Computed values

Within HSE06 on r²SCAN geometries, a Zn atom (bonded to 4 O; 3.87 Å from the defect) at an O vacancy (charge 0; the missing O was bonded to 1 In and 2 Zn; nearest metals Zn at 1.7 Å, Zn at 1.7 Å, In at 2.5 Å, Ga at 3.6 Å and Zn at 3.6 Å) in amorphous phase of InGaZnO4 (270 K/ps quench) (remark: such values missed their lab check; a learned potential made the glass) is found to have a C_Q(⁶⁷Zn) of 28.5 MHz.